According to hybrid DFT (HSE06), H at an interstitial site next to substitutional Si on the Al site in corundum (aluminium oxide) (charge -1, spin 1/2, about C3 symmetry, nucleus: O with 4 Al at 1.85 to 1.98 Å, 3.94 Å from the atom with the most spin, mean of 3 alike) has a ¹⁷O hyperfine coupling (A_xx + A_yy + A_zz)/3 of -4.64 MHz, an axial component of the ¹⁷O hyperfine tensor, (A∥ − A_iso)/2 of -0.44 MHz, an oxygen-17 quadrupole coupling constant (QCC) of 2.32 MHz, an EFG asymmetry parameter η of 0.26, a spin-up minus spin-down electron count in the atom's Voronoi cell of 0.003 electrons and a l = 1 component of the spin population in the atom's PAW sphere of 0.002 electrons.
At the DFT (r2SCAN) level, Ni substituting for Ru at the I2 intrinsic stacking fault on (0001) in Ru (elemental ruthenium) [P63/mmc] (remark: this method missed its lab check) shows a change in fault energy per 1% of sites, estimated for a dilute random solid solution of -12.9 mJ/m².
According to r²SCAN+rVV10, the reaction SiCl2* → SiCl* + Cl* (decomposition of an adsorbed fragment; the group's Cl moves to a surface Si atom that is two bonds from its site) bridging the two atoms of one dimer (Si and Si) on otherwise adsorbate-free Si(001)-(2×1) (2.36 nm² supercell) (remark: this method missed its lab check on barriers; a state with two lone dangling bonds may have a lower, spin-polarized form) has an E_a of 0.67 eV and a ΔE‡_rev of 0.71 eV.
At the r²SCAN+rVV10 level, antipolar orthorhombic (Pbca) HfO2 (clamped to the polar phase's (111) plane at -2% biaxial strain, in its own lowest orientation) (remark: not checked against measurements) shows an energy relative to the polar orthorhombic Pca2_1 film of -26.5 meV per formula unit.
According to ωB97M-V without VV10//ωB97X-D3(BJ), gaseous SiH2(OEt)2 (name: diethoxysilane) has a dipole moment of 1.25 D.
According to scalar-relativistic ωB97M-V, an isolated pair of neutral C and Co atoms (lowest electronic state found, relative to the separate atoms) (remark: not checked against measurements) has an E_int at R = 0.8 Å of 48.03 eV, an E_int at R = 0.9 Å of 24.92 eV, an E_int at R = 1 Å of 12.21 eV, an E_int at R = 1.1 Å of 4.973 eV, an E_int at R = 1.2 Å of 0.863 eV and an E_int at R = 1.3 Å of -1.317 eV.
At the ωB97M-V//ωB97X-D3(BJ) level, the gas-phase dissociation TiMeCl3⁻ → TiMeCl2 + Cl⁻ (remark: not checked against measurements; unsure, as CCSD(T) disagrees) shows an energy of dissociation at 0 K of 2.90 eV.
At the r²SCAN+rVV10 level, RuO4 adsorbed on a full inhibitor layer of HCOOH (bound by HCOOH → CHO2* + ½ H2; 5.6 per nm²), less one molecule per cell, on bare TiN(100) surface (surface cell area 1.78 nm²) (remark: not checked against measurements) shows an adsorption energy of the intact molecule, negative when bound of -4.77 eV.
According to LAK on r²SCAN geometries, an In atom (bonded to 5 O; 2.62 Å from the defect) at interstitial H (charge +1; as a hydroxyl; nearest metals In at 2.6 Å, In at 2.6 Å, In at 3.0 Å, In at 3.1 Å and In at 3.2 Å) in a-InGaZnO (In:Ga:Zn = 10:1:1) (remark: such values missed their lab check, which had only other elements; a learned potential made the glass; includes a lasting rearrangement of the glass) has a ¹¹⁵In NQCC (C_Q) of 201 MHz.
According to CCSD(T)//ωB97X-D3(BJ), the abstraction reaction TiF4 + SiH3 → TiF3 + SiH3F in the gas phase (remark: the same calculation in ωB97M-V missed its lab check on transition metals' reaction enthalpies) has a heat of reaction ΔH at 298 K of -82.9 kJ/mol.
At the optB88-vdW//rev-vdW-DF2 level, the formation of Ni(CO)3* and CO* from Ni(CO)4* on the Al/Ni-terminated (110) facet of NiAl already carrying 22.4 Ni adatoms per nm² (supercell area of 0.94 nm²) (remark: the same calculation in rev-vdW-DF2 missed its lab check on clean surfaces' barriers; it binds differently on the clean surface) shows a transition-state destabilisation relative to the clean surface, both energies referenced to the gas (positive = less stable) of -1.91 eV.
According to DFT (r2SCAN), substitutional Ir on the Ga site in InGaZnO4 (indium gallium zinc oxide) [P2/m] (Ga and Zn ordered in rows, charge +2, atom: Zn with 5 O at 1.94 to 2.29 Å, 3.4 Å from the defect) has a Zn Bader charge q (ground state) of 1.35 e and a change in Zn Bader charge relative to the perfect crystal of 0.02 e.
According to transition-state theory on r²SCAN+rVV10, the reaction Mo(MeCp)(CO)2(NO) → O* + C8H7MoNO2* (Mo(MeCp)(CO)2(NO) = dicarbonyl(methylcyclopentadienyl)(nitrosyl)molybdenum) at a full inhibitor layer of bis(dimethylamino)dimethylsilane (bound by SiMe2(NMe2)2 → SiC6H17N2* + ½ H2; 2.0 per nm²) on clean (110) surface of molybdenum (A = 1.54 nm², P = 10 Pa) (remark: not checked against measurements; from a constrained structure, not a true saddle; the inhibitors move aside, over an unknown barrier; the top may be a constrained point on the way into the layer; with estimated vibrations) has an Arrhenius activation energy of the reaction from the adsorbed state at 250 °C of 0.47 eV, a base-10 logarithm of the Arrhenius A factor for reaction from the adsorbed precursor state in s⁻¹ at 250 °C of 12.1, a lg(k/s⁻¹) for the reaction starting from the adsorbed state, 250 °C of 7.5 and a log10 of the reaction probability per surface collision at 250 °C of -4.7.
According to HSE06 (partly with r²SCAN force constants) + T-matrix and Boltzmann transport, Mo at an interstitial site in GaAs (gallium monoarsenide) (charge state 0, defect concentration 1×10²⁰ cm⁻³, T = 300 K, within the RTA) (remark: the same calculation in r2SCAN missed its lab check; from a small supercell, whose images affect the defect strongly) has a frequency below which phonons carry 50% of the heat of 1.3 THz and a phonon mean free path (MFP) at which cumulative κ reaches 50% of the total of 320 nm.
At the rev-vdW-DF2 level, RhH* ⟶ Rh* + H* at the Si-terminated RhSi(011) surface (MnP structure, lattice constants b < a < c) (remark: this method puts whole depositions too far uphill) shows a ΔE of reaction with adsorbates at infinite separation of 0.18 eV.
At the DFT (r2SCAN) level, an interstitial O2 molecule in a-InGaO with In:Ga = 1:2 (q = 0, molecular O2 (S = 1), no metal–O bonds) (remark: a learned potential made the glass) shows a distance between the two bonded oxygen atoms of 1.220 Å, a harmonic frequency of the defect's highest localized mode with the host clamped of 1448 cm-1 and an average net Bader charge on that O of -0.10 e.
According to DFT (r2SCAN), an O vacancy next to substitutional C on the Si site in alpha-quartz silicon(IV) oxide (in the q = -2 charge state) has an O Bader charge (one atom, 1.4 Å from the defect center) of -1.38 e, an O Bader charge (one atom, 1.8 Å from the defect center) of -1.45 e, a Si Bader charge (one atom, 1.8 Å from the defect center) of 2.94 e, an O Bader charge (one atom, 2.6 Å from the defect center) of -1.54 e, an O Bader charge (one atom, 2.8 Å from the defect center) of -1.63 e and a Si Bader charge (one atom, 2.9 Å from the defect center) of 3.21 e.
According to optB88-vdW//rev-vdW-DF2, the reaction cyclo[CH2CH2CH2CH2CH2CH2]* → cyclo[CH2CH2CH2CH2CH2CH]* + H* on Si-terminated tetragonal WSi2(112) (remark: the same calculation in rev-vdW-DF2 missed its lab check) has an activation energy from the adsorbed reactant of 1.41 eV and an E_a,app (from the gas-phase reactant) of 0.84 eV.
At the hybrid DFT (HSE06) level, interstitial O in amorphous In-Ga-Zn-O with an In:Ga:Zn atomic ratio of 4:1:1 (site hosting a peroxo group at defect charge 0, one O bound to two In (2.21, 2.24 Å) and the other to three In (2.16, 2.19, 2.36 Å)) (remark: a learned potential made the glass; not checked against measurements, and a related check on crystals missed; one site in one model) shows a (-2/0) defect level above the top of the valence band of 1.56 eV.
At the HSE06-D3(BJ)//r²SCAN+rVV10 level, the etch step *Ti + *OH + HCl(g) → *Ti-Cl + H2O(g) (HCl turning OH into H2O; once the site has reacted with 1 HCl) on uncovered (110) surface of TiO2 in the rutile structure (1.15 nm² supercell) (remark: not checked against measurements; a better way to the gas may need less; sensitive to the slab's thickness) shows a product desorption energy of 1.86 eV.
According to DFT-LDA, Zr-doped BaTiO3 perovskite (7 Zr replacing Ti per 8 f.u.) (one SQS supercell relaxed to zero stress, R-3 symmetry, a_pc ≤ b_pc ≤ c_pc, monodomain, fixed-strain response at T = 0 K) (remark: the same calculation in r2SCAN+rVV10 missed its lab check; a very soft mode makes the permittivity uncertain along one axis; functionals disagree on whether it's polar) has a minimum principal static relative permittivity of 229, an intermediate principal static relative permittivity of 229 and a static dielectric constant ε_s (largest principal component) of 310.
According to DFT (PBEsol), B-doped wurtzite AlN with B on 16.7% of cation sites ((0001) film, -3% epitaxial strain, one Al40B8N48 SQS supercell, single-domain state) (remark: not checked against measurements; linear only in small strains; functionals disagree widely) has a piezoelectric modulus e33 of -0.77 C m⁻².
At the r²SCAN + Landauer transport level, the Σ7 (21-30)[0001] symmetric tilt grain boundary in AlB2-type TiB2 (remark: this method missed its lab check on pure metals' clean boundaries) shows an areal resistance of 2.44 fΩ m², a mean electron reflectivity of 46.0 % and a specific Landauer conductance (per unit area) of 0.1887 ×10¹⁵ S/m².
At the rev-vdW-DF2 level, CH3CHO adsorbed on Cu(111) (remark: this method missed its lab check) shows an adsorption energy ΔE_ads (exothermic negative) of -0.36 eV and a formation energy referenced to gas-phase CH4, H2O and H2 of 2.19 eV.